Simulation summary

Formula; Case; Functional; Remark; Log10 of the reaction probability per collision from the gas (300 °C, if the layer doesn't block it)
reaction Ru(EtCp)(dmpd)* → Ru(cyclo[C(CHCH3)CHCHCHCH])(dmpd)* + H* on Ru(0001) precovered with 3.8 NH per nm²; 1.59 nm² cell, dmpd: 2,4-dimethylpentadienyl; harmonic transition-state theory on optB88-vdW//rev-vdW-DF2; "the same calculation in rev-vdW-DF2 missed its lab check on clean surfaces' barriers; any barrier to entering the layer is left out; may be too fast, as any rise to the separated fragments isn't counted"; -1.8
CO₂* → CO* + O* on Mo(110) at a CO precoverage of 10.7 nm⁻²; 1.12 nm² cell; harmonic transition-state theory on r2SCAN+rVV10//rev-vdW-DF2; "the same calculation in rev-vdW-DF2 missed its lab check on clean surfaces' barriers; any barrier to entering the layer is left out; the saddle is mainly another motion than the bond's breaking"; -1.7